| Formula | Symmetry | System | Functional | Remark | Transition level ε(2+/-) measured from the VBM [eV] | Transition level ε(2+/-) measured down from the CBM [eV] | Transition level ε(-/2-) measured from the VBM [eV] | Transition level ε(-/2-) measured down from the CBM [eV] | Transition level ε(2-/3-) measured from the VBM [eV] | Transition level ε(2-/3-) measured down from the CBM [eV] |
|---|---|---|---|---|---|---|---|---|---|---|
| orthorhombic HfO₂ | Pca2₁ | Co replacing Hf | HSE | less sure for a partly filled d or f shell; the host's gap may be too narrow; this method missed its lab check | 0.95 | 5.14 | 2.03 | 4.06 | 5.72 | 0.38 |